Computed values

monoclinic PbMgSnHgTe4 in P2/m / DFT (PBEsol) / volume 29.5 Å³/atom
rhombohedral SnCd3SSe3 in R3m, pressurized to 1.5 GPa / DFT (PBEsol) / volume 22.1 Å³/atom
tetragonal Hf2TiN3 in I4/mmm / r2SCAN meta-GGA / volume 11.0 Å³/atom
In5GaAsPSb4 in Cm / DFT-LDA / volume 30.1 Å³/atom
trigonal SrPbWO6 in P312 / r2SCAN meta-GGA / volume 15.2 Å³/atom
tetragonal CaRu2Sb2 in I4/mmm / r2SCAN meta-GGA / volume 21.7 Å³/atom
Ni6CoSb in P-6m2 / SevenNet-l3i5 (machine-learned potential) / volume 11.9 Å³/atom
triclinic Ca4Zn3HgAs4 in P1 / HSE06 hybrid DFT / volume 23.8 Å³/atom
AlSe in R-3m / PET-OMAD-S+D3(BJ) (machine-learned potential) / volume 23.4 Å³/atom
tetragonal Hg2SnGeP4 in I-4 / DFT (PBEsol) / volume 23.5 Å³/atom
triclinic Ba4Sn2SeS7 in P1 / PET-OMat-S (machine-learned potential) / volume 31.8 Å³/atom
orthorhombic GeNb3C3Sn in Pmm2 / rVV10 / volume 17.5 Å³/atom